Computed values

Ag2GaBSe4 (I-4, tetragonal)
functional: SevenNet-0 (machine-learned potential)
volume: 23 Å³/atom

Cd2Hg2ZnSe5 (I-4m2, tetragonal), -1% uniaxial deformation along [001]
functional: HSE06
volume: 28 Å³/atom